DFT results

Li8Al [I4/mmm], (110) surface / DFT-r2SCAN / r2SCAN molecular adsorption energy of N2: -1.35 eV
Al12Ti(1131) surface [Cmmm, no. 65] / DFT-r2SCAN / r2SCAN molecular adsorption energy of N2: -0.61 eV
VNi12CuZn2 [P4/mmm], (101) surface / DFT-r2SCAN / r2SCAN molecular adsorption energy of N2: -0.64 eV
NiScSi(1 0 1) surface [Pnma, no. 62] / DFT-r2SCAN / r2SCAN molecular adsorption energy of N2: -0.79 eV
ThTaC2 [Pnma], (102) surface / DFT-r2SCAN / r2SCAN molecular adsorption energy of N2: -1.37 eV
B12LiMn31Si8(0 0 1) surface [Pm, no. 6] / DFT-r2SCAN / r2SCAN molecular adsorption energy of N2: -1.32 eV
Al12V(0001) surface [P6_3/m, no. 176] / DFT-r2SCAN / r2SCAN molecular adsorption energy of N2: -0.64 eV
GeSi3TaTi(1 3 -1) surface [C2, no. 5] / DFT-r2SCAN / r2SCAN molecular adsorption energy of N2: -1.00 eV
HfCoP [Pnma], (210) surface / DFT-r2SCAN / r2SCAN molecular adsorption energy of N2: -0.95 eV
B3CrMn7Si2(1 0 2) surface [Pmmn, no. 59] / DFT-r2SCAN / r2SCAN molecular adsorption energy of N2: -0.51 eV
Bi15RhSb16Y32(1 0 0) surface [Pm-3m, no. 221] / DFT-r2SCAN / r2SCAN molecular adsorption energy of N2: -1.52 eV
GeHfSi7Ti3(0 0 1) surface [P-1, no. 2] / DFT-r2SCAN / r2SCAN molecular adsorption energy of N2: -0.74 eV